Calculated properties

Compound & Space group & Case & Method & Remark & Result \\
\hline
C$_2$H$_2$(ads) → 2 CH(ads) on IrAl(110) with Al/Ir termination & - & - & RPBE//rev-vdW-DF2 & - & activation energy (E$_a$) relative to the adsorbed reactant state 2.02 eV; apparent activation energy relative to the gas-phase reactant -0.05 eV \\
elementary step Ti(C$_2$H$_5$)(CH$_3$)Cl$_2$(ads) + H(ads) → Ti(CH$_3$)Cl$_2$(ads) + C$_2$H$_6$(ads) on the Al-terminated (110) surface of Al$_3$Ti & - & - & rev-vdW-DF2 & this method puts whole depositions too far uphill & energy change of the surface reaction, each species adsorbed on its own -0.24 eV \\
ferroelectric Pca2_1 HfO$_2$(001) film sandwiched between Hf(0001) electrodes under short-circuit conditions & - & 8-cation-layer monodomain film, sharp interfaces, hcp Hf electrodes strained to the film lattice, P referenced to cubic fluorite & PBEsol on r2SCAN+rVV10 geometries & the same calculation in r2SCAN+rVV10 missed its lab check; the electrode is strained by up to 5.6%; includes any change in the interface's bonding & n-type SBH difference between polarization states (away from minus toward the electrode) -0.41 eV \\
gaseous WCl⁻ & - & quintet, anion of: tungsten monochloride & ωB97X-D3(BJ) & - & ZPE correction 0.019 eV; vibrational constant ω$_e$ 300 cm-1 \\
HfZrO$_4$ (hafnium zirconate) & P2$_1$, #4 & B interstitial, ordered phase of the alloy & r2SCAN with HSE06 band edges & a lower state may be missing & maximum stable charge state 3 e; lowest charge state that is stable -1 e \\
amorphous Ga2O3 & - & Ga atom (neighbours O at 1.82, 1.88 and 1.88 Å; nearest metal Ga at 3.15 Å; 1.83 Å from the defect) with the most spin in its sphere at an O vacancy (charge +1; the missing O was bonded to 3 Ga; nearest metals Ga at 1.8 Å, Ga at 1.9 Å, Ga at 2.2 Å, Ga at 3.4 Å and Ga at 3.5 Å) & LAK on r2SCAN geometries & not checked against measurements; a learned potential made the glass; the isotropic part lacks core polarization; this form is never the stable one in HSE06 & isotropic average Tr(A)/3 of the ⁶⁹Ga hyperfine tensor 2567 MHz; ⁶⁹Ga principal HFCC (smallest in magnitude) 2487 MHz; ⁶⁹Ga hyperfine tensor eigenvalue of second-largest magnitude 2488 MHz; gallium-69 principal hyperfine parameter A of largest magnitude 2727 MHz \\
W adatom on free-standing monolayer 2H-MoS$_2$ & - & - & HSE06 hybrid DFT & the same atoms are lower as another defect; not checked against measurements & binding energy of the free neutral atom to the sheet (positive if bound) 1.63 eV \\
otherwise H-passivated GaN(0001) slab in which one In replaces the nearest like top-layer atom not bonded to the reactive site & - & reaction NH3(g) + CH3* → NH2* + CH4(g) (exchange with a surface group; the molecule's H atom bonds to the surface group's C atom, and the rest of the molecule stays on the surface) at a surface Ga atom, 0.75 ML H coverage, H on an adjacent Ga, 1.05 nm² surface cell & RPBE//r2SCAN+rVV10 & not checked against measurements & adsorption energy before reaction (negative if bound) -1.11 eV; reaction energy with both reactants and products at infinite separation -0.66 eV; reaction energy from separated reactants to adsorbed products, before desorption -0.04 eV \\
CH2OH adsorbed on Si/Ti-terminated C54-TiSi2(131) (axes a < b < c) & - & - & rev-vdW-DF2 & - & net atoms-in-molecules (AIM) charge of the adsorbate -0.66 e; adsorption-induced work function change at a coverage of one adsorbate per 1.11 nm² -0.55 eV; maximum harmonic vibrational wavenumber of the adsorbate 3638 cm-1 \\
gaseous RuO3⁺ & - & doublet, cation of: ruthenium trioxide & ωB97X-D3(BJ) & - & distance from the ruthenium centre to a ligand oxygen atom 1.635 Å; θ_O-Ru-O 114 ° \\
missing O atom near the interface of amorphous Hf$_{0.5}$Zr$_{0.5}$O$_2$ with amorphous SiO$_2$ & - & distance to interface 1 = 0.3 Å, in a-Hf$_{0.5}$Zr$_{0.5}$O$_2$, neighbors 1 × Si, 1 × Zr, E$_F$ − E$_{VBM}$(a-Hf$_{0.5}$Zr$_{0.5}$O$_2$) = 0, μ from the O$_2$ molecule & r2SCAN meta-GGA & one site in one model; not checked against measurements & defect formation energy E$_f$ for q = +1 3.88 eV; defect formation energy E$_f$ for q = 0 5.64 eV \\
Rh/TiN/Rh via interface, fcc Rh(111) on both sides, with 7 atomic planes of N-terminated rock-salt TiN(111) & - & lowest layer named first, shared in-plane supercell holding 9:7:9 surface cells, peak strain 1.2%, angle between close-packed rows across the lower interface 19°, across the upper 19°, metal on the two sides in twinned orientations & PBEsol + Landauer transport & the same calculation in r2SCAN missed its lab check on sharp joins of pure metals; an idealized interface & RA 2.02 fΩ m²; ⟨R⟩, average electron reflection probability 81.5 %; ballistic Landauer conductance per unit area 0.4031 ×10¹⁵ S/m² \\
Al$_9$BaNi$_2$ & P6/mmm, #191 & structure optimized with r2SCAN & HSE06 + Boltzmann transport with a constant mean free path & the same calculation in r2SCAN missed its lab check; a component's sign depends on the scattering that is assumed & normal Hall coefficient at 295 K (low field along a, negative for n-type conduction) -1.15 ×10⁻¹⁰ m³/C; 295 K low-field ordinary Hall coefficient (B along c, electrons negative, holes positive) 2.58 ×10⁻¹⁰ m³/C; ordinary Hall effect (OHE) coefficient averaged over orientations at 295 K (weak field, negative for electrons) 0.092 ×10⁻¹⁰ m³/C \\
amorphous InGaZnO4 & - & O atom (bonded to 3 In and 1 Ga; 2.86 Å from the defect) at interstitial H (charge +1; as a hydroxyl; nearest metals In at 2.6 Å, In at 2.6 Å, In at 2.8 Å, Ga at 3.3 Å and In at 3.3 Å) & r2SCAN meta-GGA & not checked against measurements; a learned potential made the glass; without the cell's charged background, about 0.2 eV higher per unit of positive charge; with the core hole its sign may differ & initial-state O 1s core-level binding energy shift relative to the O average in the defect-free film -0.38 eV; O 1s binding energy shift without final-state effects, relative to the same atom in the absence of the defect 0.18 eV \\
5-layer stack of WSe2 in AbA BcB CaC AcA CbC stacking & - & stacking order: bottom → top, anions: uppercase & optB86b-vdW & not checked against measurements & VB edge position relative to E$_{vac}$ on the upper side -5.111 eV; E$_{CBM}$ − E$_{vac}$ (top side) -4.045 eV \\
uncoated TiN(100) substrate & - & ordered monolayer of the thiol C18H38S (R-SH → RS* + ½ H2, R = octadecyl) & r2SCAN+rVV10 on rev-vdW-DF2 geometries & not checked against measurements; a small difference, which magnifies errors & reaction energy per additional molecule as coverage goes from 3.20 to 3.74 nm⁻² (negative if favourable) -2.3 eV; reaction energy per additional molecule as coverage goes from 3.74 to 4.48 nm⁻² (negative if favourable) -3.4 eV \\
rocksalt-structured AlN with substitutional Sc at a cation fraction of 16.7% & - & no applied stress, one SQS realization with cell contents Al$_{40}$Sc$_8$N$_{48}$ & r2SCAN meta-GGA & - & unit-cell dimension a 4.132 Å \\
Zr–O bond cleavage in the zirconium silicate cluster model Zr(OH)$_3$–OSi(OH)$_3$ by HF with H$_3$O⁺ in aqueous solution & - & via initial addition of the incoming ligand to the metal, 1 M etchant as a preformed complex, 3 added explicit waters & LC-ωPBE-D3(BJ)/SMD//B3LYP-D4 & this method missed its lab check; includes the metal's uptake of water; the metal may hold too few waters; forms with a further bridge, which can be much lower, were left out & product-complex free energy at 25 °C, referenced to the free reactants -79.8 kJ/mol \\
Si0.5Ge0.5(100)-(2×1), with one H on each dimer atom, after adsorbing 19.6 O per nm² & - & 1.23 nm² cell & r2SCAN+rVV10 & a rebuilt layer, which a real surface needn't reach; from a provisional projection; one random arrangement of the alloy & mean ICOHP of the intact back bonds to Ge, Si before the modification (surface Ge bonded to 2 O of the added atoms) -5.25 eV; mean ICOHP of the intact back bonds to Ge, Si after the modification (surface Ge bonded to 2 O of the added atoms) -5.15 eV \\
isolated neutral V–Pt atom pair & - & lowest state found, impact parameter b = 0, vs. E$_{cm}$ & scalar-relativistic ωB97M-V & not checked against measurements & minimum approach distance at an energy of 300 eV 0.856 Å; minimum approach distance at an energy of 1000 eV 0.640 Å; minimum approach distance at an energy of 3000 eV 0.4589 Å \\
bare W(110) & - & reaction Hf(MeCp)2Me(OMe) → Hf(MeCp)2(OMe)* + Me* (Hf(MeCp)2Me(OMe) = methoxo(methyl)bis(methylcyclopentadienyl)hafnium) at a full inhibitor layer of 3-hexyne (bound by hexyne → C6H9* + ½ H2; 3.4 per nm²), less one molecule per cell,, 1.48 nm² cell & rev-vdW-DF2//r2SCAN+rVV10 & not checked against measurements & energy of the adsorbed products relative to the separated reactants 0.66 eV \\
the gas-phase dissociation Se(NH2)(NEtMe) → Se(NEtMe) + NH2 & - & - & PBE0-D3(BJ)//ωB97X-D3(BJ) & not checked against measurements & D_0 2.13 eV \\
gas-phase reaction Al(N(CH3)2)2(iPr-amd) → Al(CH3CH(CH3)NC(CH2)NCH(CH3)CH3)(N(CH3)2) + HN(CH3)2 & - & iPr-amd: N,N'-diisopropylacetamidinate & transition-state theory on PBE0-D3(BJ) with Lindemann falloff & the same calculation in ωB97M-V missed its lab check on main-group rates; the saddle lies below the separated products & log10(k/s⁻¹) at 300 °C and 100 Pa N$_2$ -3.4 \\
SiHCl$_2$(a) → SiHCl(a) + Cl(a) on CoSi(100)-Co/Si & - & - & optB88-vdW//rev-vdW-DF2 & the same calculation in rev-vdW-DF2 missed its lab check & activation energy (E$_a$) relative to the adsorbed reactant state 0.20 eV \\
an O vacancy near the interface of HfO2/SiO2 on Si(001) & - & 1.3 Å into the amorphous SiO2 from interface 4, the lower (001) face of Si against SiO2, at a site bonded to 2 Si & r2SCAN meta-GGA & one site in one model; shallow levels aren't counted & stable charge state throughout the Si band gap 0.00 e \\
asymmetrical tilt grain boundary Σ3 (55$\bar{7}$)/($\bar{1}$$\bar{1}$3), rotation axis [1$\bar{1}$0], in fcc Ir & - & - & PBEsol + Landauer transport & the same calculation in r2SCAN missed its lab check & RA 0.499 fΩ m²; mean electron reflectance with the (55$\bar{7}$) grain as the incident side 48.6 %; mean electron reflectance with the ($\bar{1}$$\bar{1}$3) grain as the incident side 51.2 %; ballistic Landauer conductance per unit area 0.9996 ×10¹⁵ S/m² \\
gas-phase dissociation TeMeCl → TeMe + Cl & - & - & CCSD(T)//ωB97X-D3(BJ) & not checked against measurements & D_0 2.58 eV \\
gas-phase dissociation NHiPr → MeCH=NH + CH3 & - & parent molecule: isopropylaminyl radical & r2SCAN-D4//ωB97X-D3(BJ) & not checked against measurements & D_0 0.71 eV \\
disordered RuO$_2$/Ru(0001) with 3.8 OH nm⁻², a stand-in for ruthenium's native oxide & - & reaction MoCl5 → MoCl4* + Cl* at a full inhibitor layer of acetic acid (bound by AcOH + OH* → C2H3O2* + H2O; 3.8 per nm²), 1.57 nm² supercell & r2SCAN+rVV10 & one patch of a glass that a learned potential made; other bonds change too & reacting Mo-Cl distance at the transition state 3.05 Å; reacting Cl-Ru distance at the transition state 2.31 Å \\
reaction Al(N(CH$_3$)$_2$)F$_2$* → AlF$_2$* + N(CH$_3$)$_2$* on Al/Ni-terminated NiAl(110) & - & - & RPBE//rev-vdW-DF2 & - & activation energy (E$_a$) relative to the adsorbed reactant state 0.88 eV; apparent activation energy relative to the gas-phase reactant -0.26 eV \\
the aqueous cleavage of the Si-N bond of Si(CH2SiH3)(OH)2-NHSiH3 (a cluster model of SiCN) by F⁻ & - & 3 further explicit waters, etchant at 1 mol/L, associative path & PBE0-D3(BJ)/SMD//B3LYP-D4 & this method missed its lab check; the change with temperature is unreliable; ωB97M-V's Si-N barriers are far below those from measured etch rates & decadic logarithm of the Eyring–Polanyi rate per bond in s⁻¹ at 80 °C with etchant at 1 mol dm⁻³ -0.5 \\
HN(CH$_3$)$_2$(a) → N(CH$_3$)$_2$(a) + H(a) on CoAl(110)-Al/Co & - & - & harmonic transition-state theory on rev-vdW-DF2 & this method missed its lab check on barriers & log10 k$_f$(200 °C) in s⁻¹ 5.0; log10 k$_f$(300 °C) in s⁻¹ 6.5; log10 k$_f$(400 °C) in s⁻¹ 7.5; log10 of the backward rate constant in site⁻¹ s⁻¹ at 300 °C and unit coverages 2.0; common logarithm of the reaction probability per molecule striking the surface from the gas at 300 °C -2.0 \\